| formula | space group | method | per-atom electron population of the occupied Hf(5d) states | per-atom electron population of the occupied S(3p) states | band center ε_3p − E_VBM of occupied S states [eV] |
|---|---|---|---|---|---|
| strontium hafnium sulfide | No. 12 | DFT-r2SCAN | 2.5 | 4.9 | -2.18 |